Calculated properties

orthorhombic Zr2Co3Cu4 (Fmmm)
functional: r2SCAN meta-GGA
V_zz(Zr): 1.39 ×10²¹ V/m²
(V_xx − V_yy)/V_zz at the Zr site: 0.22
absolute value of the nuclear quadrupole coupling constant of zirconium: 5.93 MHz
highest Zr NQR frequency: 1.76 MHz
V_zz(Cu): -3.23 ×10²¹ V/m²
(V_xx − V_yy)/V_zz at the Cu site: 0.76